crystal; system; functional; remark; stable charge q between the valence and conduction band edges of a-InGaZnO4 [e]
lanthanum on the aluminum site with added hydrogen near the interface of a-Al2O3 on a-InGaZnO4; 1.1 Å into the amorphous Al2O3 from interface 1; HSE; "one site in one model; shallow levels aren't counted; includes a wider rearrangement of the stack"; 1
silicon on the gallium site near the interface of a-SiO2 on a-InGaZnO4; 3.7 Å into the amorphous InGaZnO4 from interface 2, at a site bonded to 5 O; r²SCAN; "one site in one model; shallow levels aren't counted"; 1
Sn on Ga's site with added H near the interface of amorphous HfO2 on amorphous InGaZnO4; 1.2 Å into the amorphous InGaZnO4 from interface 1; TASK; "one site in one model; shallow levels aren't counted; includes a wider rearrangement of the stack"; 2